Calculated properties

* InGaZnO$_4$ (amorphous), Zn atom (neighbours O at 1.94, 2.01 and 2.03 Å; H at 1.77 Å; nearest metal Zn at 3.10 Å; 1.77 Å from the defect) at an O vacancy holding one H (charge 0; as H on metal; the missing O was bonded to 1 Ga and 3 Zn; nearest metals Zn at 1.7 Å, Zn at 1.9 Å, Ga at 2.1 Å, Zn at 2.2 Å and In at 3.4 Å): LAK on r²SCAN geometries (remark: not checked against measurements; a learned potential made the glass; it may ionize in a larger cell; the isotropic part lacks core polarization; this form is never the stable one in HSE06) isotropic ⁶⁷Zn hyperfine coupling 24.6 MHz, principal ⁶⁷Zn hyperfine value (smallest in size) 21.4 MHz, principal ⁶⁷Zn hyperfine value (middle in size) 22.4 MHz, principal ⁶⁷Zn hyperfine value (largest in size) 30.2 MHz
* amorphous In-Zn-O with In:Zn = 2:1, Zn atom (neighbours O at 1.87, 1.94 and 2.00 Å; nearest metal In at 2.96 Å; 2.36 Å from the defect) at an O vacancy with one H 2.7 Å away (charge 0; as H on metal; the missing O was bonded to 3 In; the metals nearest to the vacant site are In at 1.7 Å, Zn at 2.4 Å, In at 2.5 Å, Zn at 2.5 Å and Zn at 3.2 Å): r2SCAN meta-GGA (remark: not checked against measurements; a learned potential made the glass; the structure isn't a minimum in HSE06; it may ionize in a larger cell; the isotropic part lacks core polarization; this form is never the stable one in HSE06) isotropic ⁶⁷Zn hyperfine coupling -13.5 MHz, principal ⁶⁷Zn hyperfine value (smallest in size) -6.8 MHz, principal ⁶⁷Zn hyperfine value (middle in size) -14.2 MHz, principal ⁶⁷Zn hyperfine value (largest in size) -19.5 MHz
* amorphous indium gallium zinc oxide with an atomic ratio of In:Ga:Zn = 1:2:1, Zn atom (neighbours O at 1.94, 1.97, 2.01 and 2.05 Å; nearest metal In at 2.96 Å; 4.78 Å from the defect) at an O vacancy with two H 2.4 and 2.7 Å away (charge +1; as H2; the missing O was bonded to 1 In, 1 Ga and 1 Zn; the metals nearest to the vacant site are Ga at 2.0 Å, Zn at 2.0 Å, In at 2.9 Å, Ga at 3.1 Å and Ga at 3.2 Å): LAK on r²SCAN geometries (remark: not checked against measurements; a learned potential made the glass; the isotropic part lacks core polarization; this form is never the stable one in HSE06) isotropic ⁶⁷Zn hyperfine coupling 12.0 MHz, principal ⁶⁷Zn hyperfine value (smallest in size) 11.2 MHz, principal ⁶⁷Zn hyperfine value (middle in size) 11.5 MHz, principal ⁶⁷Zn hyperfine value (largest in size) 13.2 MHz